First-principles data

compound	method	remark	result
AuAl2/ZnSe(001) stack	DFT-r2SCAN	-	interface energy 0.81 J/m²
MoP on diamond(110)	r2SCAN with HSE06 band edges	this method failed its lab check	electron barrier 4.27 eV; hole barrier 1.02 eV